With r2SCAN+rVV10, we obtain for perovskite-type CaTiO₃ in which lead replaces 1 of the calcium atoms in 8 formula units (stress-free, space group Pm) (remark: not checked against measurements) an ECoN(Pb) of 8.9, a maximum Pb displacement from the ideal position of 0.08 Å, a mean Ti–X distance (X = bonded atom) of 1.953 Å, a smallest nearest-neighbor distance around Ti of 1.899 Å, an ECoN(Ti) of 5.9 and a maximum Ti displacement from the ideal position of 0.08 Å.